Formula, Space group, Case, Method, Remark, Result
Ba3SrMg2Si4O14, Cm, +3% uniaxial strain along [010], PET-OMAD-S (machine-learned potential), -, strain energy 4.881 meV/atom; longitudinal stress in uniaxial tension (+) or compression (−) 3.602 GPa
NaAsF4, Pmn2_1, -, GGA-PBEsol, doubtful, hole conductivity effective mass (directional harmonic mean) 3.417 m0